Simulation summary

amorphous (SiO2)0.684(K2O)0.197(P2O5)0.118
functional: r2SCAN
remark: a learned potential made the glass
low-frequency dielectric constant: 5.63

amorphous Si35C30H35 (at.%, ρ = 2.378 g/cm³)
functional: r2SCAN+rVV10
remark: a learned potential made the glass
Young's modulus: 171 GPa
mean bond length: 1.897 Å
formation energy: 0.0498 eV per atom
pressure (p): 1.6 GPa

amorphous Si5B26C45N24 (at.%, ρ = 2.987 g/cm³)
functional: r2SCAN+rVV10
remark: a learned potential made the glass
Young's modulus: 449 GPa
average number of nearest neighbors per atom: 3.57
mean bond length: 1.554 Å
formation energy: -0.0402 eV per atom
pressure (p): 10 GPa

amorphous As22Te49S29
functional: r2SCAN+rVV10
remark: a learned potential made the glass
volumetric mass density: 4.686 g/cm^3
Young's modulus: 18.3 GPa
average number of nearest neighbors per atom: 2.33
mean bond length: 2.547 Å
formation energy: 0.0507 eV per atom

amorphous (Al2O3)0.35(Ta2O5)0.35(La2O3)0.3
functional: r2SCAN
remark: a learned potential made the glass
formation energy: -3.283 eV per atom

amorphous Zn56Ge24W20 oxide
functional: r2SCAN with HSE06's shift
remark: a learned potential made the glass
theoretical E_Tauc: 3.98 eV
n at 633 nm: 1.936

amorphous Si10C36O10H44 (ρ = 2.088 g/cm³)
functional: r2SCAN+rVV10
remark: a learned potential made the glass
Young's modulus: 103 GPa
mean bond length: 1.640 Å
formation energy: -0.386 eV per atom
pressure (p): 6.4 GPa

amorphous Ge16Sb9Se45S30
functional: r2SCAN with HSE06's shift
remark: a learned potential made the glass; this method failed a lab check: Tauc gap, between like materials
theoretical E_Tauc: 1.83 eV